According to HSE06, a substitutional Hf impurity at the Ti site in NbTi₂Mg [#123] (substitution level 1/16) (remark: doubtful: it includes the strain energy of another functional's geometry) has a substitutional energy of 0.08 eV.
At the PBEsol level, a neutral vacant Al site (site 1 of 3) in Al₅NiRu₅Nb [#119] (24-site supercell, all Δμ = 0 relative to the elemental phases) shows an E_form of 4.89 eV.
According to HSE06, HfSc₂MgN₄ [#10] has a calculated widest gap in the density of states around E_F of 0.757 eV and a calculated energy gap between occupied and unoccupied states of 0.757 eV.
According to HSEsol, Zr₄C₂TeSe (112̄0) [#187] (6.9 Å thin film) has an average DOS within approximately ±0.2 eV of the Fermi level of 0.404 states/eV per atom.
At the rVV10 level, ScPoBr [#59] (remark: without LO-TO splitting) shows a highest Γ-point phonon frequency of 235 cm⁻¹.
According to r2SCAN, the (11-20) surface of IrRhCoCu [P3m1] (4.0 Å film) has an average DOS within approximately ±0.2 eV of the Fermi level of 0.949 states/eV per atom, a spin polarisation in the vicinity of the Fermi level of -19.50 % and a maximum atom-resolved spin moment of 2.304 μ_B.
According to SCAN, AlGa₄Rh [#140] has an average DOS within approximately ±0.4 eV of the Fermi level of 0.344 states/eV per atom.
At the HSE06 level, Pb7S2Se2Te3 [C2/m] shows a calculated widest gap in the density of states around E_F of 0.892 eV and a calculated energy gap between occupied and unoccupied states of 0.892 eV.
According to PET-OMAD-S (machine-learned potential), NbZr₂Hf₂N₅ (010) [#44] (4.5 Å thin film) has a surface energy of 1.33 J/m².
At the PET-MAD-S 1.6 (machine-learned potential) level, Ru₄YP₂ [#136] shows a G_VRH of 55.30 GPa, a VRH Young's modulus of 150.9 GPa, an elastic modulus C11 of 262.8 GPa, an elastic modulus C12 of 196.9 GPa, an elastic modulus C13 of 114.2 GPa and an elastic modulus C33 of 294.5 GPa.
At the r²SCAN+D3(BJ) level, an ultrathin sheet of H₃CdSI₃ [#1] (2 ML) shows a cleaving energy of 0.16 J/m².
According to r2SCAN, a substitutional Ni impurity at the Ir site in Co₃Ir₄Fe [#12] (substitution level 1/16) (remark: doubtful: the cells may be in different spin or electronic states, so their differences needn't come from the stated change) has a c-axis lattice parameter of 7.637 Å and a ΔV/V (per-atom volumes) of -1.778 %.
At the PBEsol level, the (110) surface of Au5Cu [P4/mmm] (4.0 Å film) shows a surface energy of 1.31 J/m².
At the DD-r²SCANH level, Zn₃Hg₂MgTe₆ [#156] shows a calculated widest gap in the density of states around E_F of 1.319 eV and a calculated energy gap between occupied and unoccupied states of 1.319 eV.
According to PBEsol, In₃Rh₂Ir [#65] (remark: without LO-TO splitting) has a highest Γ-point phonon frequency of 198 cm⁻¹.
According to BEEF-vdW, a neutral vacant Ba site (next to 1 Ag and 2 Rh) in AgRh₃Ba₈ [#166] (24-site supercell, all Δμ = 0 relative to the elemental phases) (remark: doubtful: it includes the strain energy of another functional's geometry) has an E_form of 1.35 eV.
At the PET-OMat-S (machine-learned potential) level, SnFeMn₂ [#63] shows a G_VRH of 59.80 GPa, a VRH Young's modulus of 139.7 GPa, a highest zone-center phonon frequency of the computed cell of 262.8 cm⁻¹, an excess enthalpy over a mechanical mixture of P63/mmc Mn₃Sn and P63/mmc Fe₃Sn of 3.774 meV per atom, an isotropic Poisson ratio (VRH) of 0.168 and a polycrystalline P-wave velocity of 4.306 km/s.
At the LDA level, the (001) surface of MnSi2 [I4/mmm] (14.6 Å film) (remark: doubtful: it includes the strain energy of another functional's geometry) shows a surface energy of 2.29 J/m².
At the r2SCAN level, a neutral Lu vacancy (4-fold site) in Lu5Ga3O [Fmmm] (36-atom cell, from the pure elements) shows an E_form of 2.61 eV.
According to HSE06+D3(BJ), Re₂S₃Se [#2] has an electron effective mass m* of 0.62 mₑ.
According to PBEsol, Zn₄IrY₅ [#123] has a softest optical mode frequency at q = 0 (negative if unstable) of 48.70 cm⁻¹.
At the PBEsol level, a neutral Sc vacancy in a sheet of Sc2CF2 (35-atom cell) shows a geometric thickness (center to center of the outermost atoms) of 4.937 Å, an average outward displacement of the defect's nearest neighbors of 0.250 Å and a maximum displacement of a host atom from its unrelaxed position of 0.430 Å.
At the PBEsol level, a substitutional O impurity at the B site in Cr23C6-type Fe₂₃B₆ (substitution level 1/6) (remark: doubtful) shows an average DOS within approximately ±0.4 eV of the Fermi level of 0.837 states/eV per atom.
According to BEEF-vdW, Ge₃C (112̄0) [#166] (9.1 Å thin film) has a work function of 4.67 eV.